Task: estimate the optB86b-vdW result for SO2Cl2 (space group Fdd2).
Answer: density ρ 2.10 g/cm³ and E_hull (compound itself excluded from the hull) -53 meV atom⁻¹

Q: What does r2SCAN give for Ho2PdGe6 (space group Amm2)?
A: The density ρ is 8.17 g/cm³, the E_hull (compound itself excluded from the hull) is 84 meV atom⁻¹ and the density of states at the Fermi level is 0.22 per eV per atom.

Task: estimate the r2SCAN result for InTa2Se4 (space group R-3m).
Answer: density ρ 7.97 g/cm³, E_hull (compound itself excluded from the hull) 14 meV atom⁻¹, cohesive energy per atom 4.87 eV/atom and density of states at the Fermi level 0.63 per eV per atom

Q: What does r2SCAN+U give for FeO2 (space group C2/m)?
A: The density ρ is 4.42 g/cm³ and the E_hull (compound itself excluded from the hull) is 175 meV atom⁻¹.

Task: estimate the r2SCAN result for Ni3PtZn4 (space group Pmmm).
Answer: density ρ 10.68 g/cm³, E_hull (compound itself excluded from the hull) 15 meV atom⁻¹, cohesive energy per atom 3.53 eV/atom and density of states at the Fermi level 0.27 per eV per atom

Q: What does HSE06+D3 give for PbGeAs2 (space group I-42d)?
A: The density ρ is 7.30 g/cm³ and the E_hull (compound itself excluded from the hull) is 151 meV atom⁻¹.

Q: What does r2SCAN give for Ba4Al6O13 (space group P6_3mc)?
A: The density ρ is 3.79 g/cm³, the E_hull (compound itself excluded from the hull) is 125 meV atom⁻¹ and the cohesive energy per atom is 6.06 eV/atom.

Q: What does r2SCAN+rVV10 give for Cs3ZrTeBr5 (space group Cmmm)?
A: The density ρ is 4.13 g/cm³, the E_hull (compound itself excluded from the hull) is 70 meV atom⁻¹ and the cohesive energy per atom is 3.60 eV/atom.

Q: What does r2SCAN give for Sc6ZrN7 (space group C2/m)?
A: The density ρ is 4.75 g/cm³, the E_hull (compound itself excluded from the hull) is -1 meV atom⁻¹, the cohesive energy per atom is 6.71 eV/atom and the density of states at the Fermi level is 0.12 per eV per atom.

Task: estimate the r2SCAN result for CoNiB2 (space group Amm2).
Answer: density ρ 7.41 g/cm³, E_hull (compound itself excluded from the hull) 18 meV atom⁻¹, cohesive energy per atom 5.69 eV/atom and density of states at the Fermi level 0.28 per eV per atom

Task: estimate the r2SCAN result for LiMn3Te4 (space group Pm-3m).
Answer: density ρ 5.85 g/cm³, E_hull (compound itself excluded from the hull) 88 meV atom⁻¹, cohesive energy per atom 3.13 eV/atom and density of states at the Fermi level 0.22 per eV per atom

Task: estimate the r2SCAN result for RbWSbO6 (space group Ima2).
Answer: density ρ 5.93 g/cm³, E_hull (compound itself excluded from the hull) -38 meV atom⁻¹ and cohesive energy per atom 5.23 eV/atom

Task: estimate the r2SCAN result for Hf(CN2)2 (space group Pbcn).
Answer: density ρ 3.80 g/cm³, E_hull (compound itself excluded from the hull) 25 meV atom⁻¹ and cohesive energy per atom 6.45 eV/atom

Q: What does r2SCAN+rVV10 give for Th2SnN2 (space group I4/mmm)?
A: The density ρ is 8.83 g/cm³, the E_hull (compound itself excluded from the hull) is 12 meV atom⁻¹, the cohesive energy per atom is 6.72 eV/atom and the density of states at the Fermi level is 0.60 per eV per atom.

Task: estimate the r2SCAN result for La3CoO (space group Pnma).
Answer: density ρ 7.09 g/cm³, cohesive energy per atom 5.10 eV/atom and density of states at the Fermi level 0.494 per eV per atom

Task: estimate the r2SCAN result for Tm2ReAl3 (space group P63/mmc).
Answer: density ρ 8.90 g/cm³, E_hull (compound itself excluded from the hull) -21 meV atom⁻¹ and density of states at the Fermi level 0.45 per eV per atom

Task: estimate the PBEsol result for K3Mn2O8 (space group R-3m).
Answer: density ρ 2.96 g/cm³, E_hull (compound itself excluded from the hull) -29 meV atom⁻¹ and density of states at the Fermi level 0.54 per eV per atom

Task: estimate the r2SCAN+U result for CaCo2O4 (space group Pmmn).
Answer: density ρ 4.93 g/cm³ and E_hull (compound itself excluded from the hull) -36 meV atom⁻¹

Q: What does r2SCAN give for CdPo (space group F-43m)?
A: The density ρ is 6.93 g/cm³, the E_hull (compound itself excluded from the hull) is -220 meV atom⁻¹ and the cohesive energy per atom is 1.99 eV/atom.
In the lab, it shows a density of 7.2 g/cm³ (sphalerite).

Task: estimate the r2SCAN result for SrNi2As4 (space group I4/mmm).
Answer: density ρ 5.85 g/cm³, E_hull (compound itself excluded from the hull) 117 meV atom⁻¹, cohesive energy per atom 3.69 eV/atom and density of states at the Fermi level 0.34 per eV per atom

Task: estimate the r2SCAN result for CoIrSb6 (space group Pn-3).
Answer: density ρ 8.38 g/cm³, E_hull (compound itself excluded from the hull) 6 meV atom⁻¹ and cohesive energy per atom 3.66 eV/atom

Task: estimate the r2SCAN result for SrMg3Zn2 (space group P6/mmm).
Answer: density ρ 3.42 g/cm³, E_hull (compound itself excluded from the hull) -1 meV atom⁻¹, cohesive energy per atom 1.80 eV/atom and density of states at the Fermi level 0.44 per eV per atom

Q: What does r2SCAN give for Zr3B4Se (space group P-6m2)?
A: The density ρ is 6.59 g/cm³, the E_hull (compound itself excluded from the hull) is 62 meV atom⁻¹, the cohesive energy per atom is 6.67 eV/atom and the density of states at the Fermi level is 0.12 per eV per atom.

Task: estimate the r2SCAN result for KTlPb (space group P4/nmm).
Answer: density ρ 6.83 g/cm³, E_hull (compound itself excluded from the hull) 22 meV atom⁻¹, cohesive energy per atom 2.14 eV/atom and density of states at the Fermi level 0.27 per eV per atom

Task: estimate the r2SCAN result for Sn2As5 (space group P-1).
Answer: density ρ 5.85 g/cm³, E_hull (compound itself excluded from the hull) 48 meV atom⁻¹, cohesive energy per atom 2.98 eV/atom and density of states at the Fermi level 0.26 per eV per atom

Q: What does r2SCAN give for Ca3ReN3 (space group Cmcm)?
A: The density ρ is 5.24 g/cm³, the E_hull (compound itself excluded from the hull) is -17 meV atom⁻¹, the cohesive energy per atom is 5.02 eV/atom and the density of states at the Fermi level is 0.31 per eV per atom.

Q: What does r2SCAN give for Cs2BiSb (space group P2_1/c)?
A: The density ρ is 4.98 g/cm³, the E_hull (compound itself excluded from the hull) is 1 meV atom⁻¹ and the cohesive energy per atom is 2.12 eV/atom.

Task: estimate the r2SCAN+U result for ZnNiMnF6 (space group P42nm).
Answer: density ρ 4.53 g/cm³ and E_hull (compound itself excluded from the hull) 4 meV atom⁻¹

Task: estimate the r2SCAN result for Sc6HfZr6TaN16 (space group R-3m).
Answer: density ρ 6.30 g/cm³, E_hull (compound itself excluded from the hull) 52 meV atom⁻¹, cohesive energy per atom 6.89 eV/atom and density of states at the Fermi level 0.14 per eV per atom

Task: estimate the r2SCAN+rVV10 result for NaW3Te3 (space group P6_3/m).
Answer: density ρ 9.23 g/cm³, E_hull (compound itself excluded from the hull) 14 meV atom⁻¹ and density of states at the Fermi level 0.15 per eV per atom

Task: estimate the r2SCAN result for antifluorite Mg2Sn (space group Fm-3m).
Answer: density ρ 3.60 g/cm³, E_hull (compound itself excluded from the hull) -65 meV atom⁻¹ and cohesive energy per atom 2.49 eV/atom
Experiment gives Mg2Sn (Fm-3m) a density of 3.53 g/cm³ (298 K).

Q: What does r2SCAN give for GeNBr (space group Pca2_1)?
A: The density ρ is 4.23 g/cm³ and the E_hull (compound itself excluded from the hull) is -7 meV atom⁻¹.